Relaxed structures from a DFT study of AlH adsorbed on Al/Ru-terminated RuAl(110)

They can include metastable forms and reference structures, such as a clean host or a free molecule. Learned potentials proposed many of the starting structures, and made any amorphous part.

A slab (Al33HRu32), relaxed in rev-vdW-DF2 with the first 32 atoms held:
66
Lattice="10.3674 0 0 -3.4558 9.7744 0 0 0 22.5" pbc="T T F"
Ru 0.864 1.222 6
Al 3.456 1.222 6
Ru 6.048 1.222 6
Al 8.639 1.222 6
Al 0 3.665 6
Ru 2.592 3.665 6
Al 5.184 3.665 6
Ru 7.776 3.665 6
Ru -0.864 6.109 6
Al 1.728 6.109 6
Ru 4.32 6.109 6
Al 6.912 6.109 6
Al -1.728 8.553 6
Ru 0.864 8.553 6
Al 3.456 8.553 6
Ru 6.048 8.553 6
Al 0 0 8.116
Ru 2.592 0 8.116
Al 5.184 0 8.116
Ru 7.776 0 8.116
Ru -0.864 2.444 8.116
Al 1.728 2.444 8.116
Ru 4.32 2.444 8.116
Al 6.912 2.444 8.116
Al -1.728 4.887 8.116
Ru 0.864 4.887 8.116
Al 3.456 4.887 8.116
Ru 6.048 4.887 8.116
Ru -2.592 7.331 8.116
Al 0 7.331 8.116
Ru 2.592 7.331 8.116
Al 5.184 7.331 8.116
Ru 0.862 1.223 10.209
Al 3.459 1.217 10.214
Ru 6.052 1.225 10.21
Al 8.64 1.222 10.215
Al -0.003 3.661 10.198
Ru 2.59 3.659 10.213
Al 5.186 3.666 10.205
Ru 7.777 3.664 10.209
Ru -0.87 6.105 10.213
Al 1.72 6.097 10.248
Ru 4.309 6.117 10.224
Al 6.906 6.111 10.214
Ru 0.875 8.545 10.224
Al -1.728 8.554 10.205
Al 3.468 8.57 10.205
Ru 6.049 8.557 10.21
Al 5.172 0.021 12.344
Ru 7.788 0.018 12.308
Al 10.361 0.013 12.338
Al 1.745 2.426 12.35
Ru 4.338 2.447 12.299
Al 6.926 2.442 12.338
Ru -0.856 2.455 12.295
Al 3.45 4.877 12.294
Ru 6.046 4.873 12.296
Al 8.617 4.898 12.35
Ru -2.595 7.349 12.299
Al -0.008 7.322 12.294
Al 5.207 7.327 12.344
Ru -0.877 9.768 12.296
Ru 0.831 4.84 12.365
Ru 2.645 7.406 12.402
H 2.809 7.64 14.074
Al 1.703 6.074 14.203

A slab (Al33HRu32), relaxed in rev-vdW-DF2 with the first 32 atoms held:
66
Lattice="10.3674 0 0 -3.4558 9.7744 0 0 0 22.5" pbc="T T F"
Ru 0.864 1.222 6
Al 3.456 1.222 6
Ru 6.048 1.222 6
Al 8.639 1.222 6
Al 0 3.665 6
Ru 2.592 3.665 6
Al 5.184 3.665 6
Ru 7.776 3.665 6
Ru -0.864 6.109 6
Al 1.728 6.109 6
Ru 4.32 6.109 6
Al 6.912 6.109 6
Al -1.728 8.553 6
Ru 0.864 8.553 6
Al 3.456 8.553 6
Ru 6.048 8.553 6
Al 0 0 8.116
Ru 2.592 0 8.116
Al 5.184 0 8.116
Ru 7.776 0 8.116
Ru -0.864 2.444 8.116
Al 1.728 2.444 8.116
Ru 4.32 2.444 8.116
Al 6.912 2.444 8.116
Al -1.728 4.887 8.116
Ru 0.864 4.887 8.116
Al 3.456 4.887 8.116
Ru 6.048 4.887 8.116
Ru -2.592 7.331 8.116
Al 0 7.331 8.116
Ru 2.592 7.331 8.116
Al 5.184 7.331 8.116
Ru 0.867 1.218 10.215
Al 3.456 1.222 10.22
Ru 6.046 1.226 10.215
Al 0.005 3.673 10.177
Ru 2.592 3.665 10.21
Al 5.178 3.67 10.205
Ru 7.771 3.666 10.215
Ru -0.864 6.109 10.21
Al 1.728 6.109 10.218
Ru 4.32 6.109 10.21
Al 6.912 6.109 10.22
Al -1.722 8.548 10.206
Al 3.45 8.545 10.177
Ru 0.864 8.553 10.21
Ru 6.053 8.551 10.215
Al 8.64 1.222 10.257
Al 10.344 0.017 12.312
Al 6.936 2.426 12.312
Ru 4.33 2.474 12.302
Ru 0.833 4.843 12.297
Al 3.416 4.915 12.344
Ru 6.022 4.867 12.302
Al 0.041 7.302 12.344
Ru -2.566 7.35 12.302
Ru 2.623 7.374 12.297
Ru -0.873 9.743 12.302
Al 5.148 0.026 12.351
Al 1.765 2.417 12.352
Ru -0.813 2.515 12.351
Al 8.603 4.912 12.351
Al 5.221 7.305 12.352
Ru 4.27 9.703 12.35
Al 8.64 1.222 14.238
H 8.639 1.221 15.833
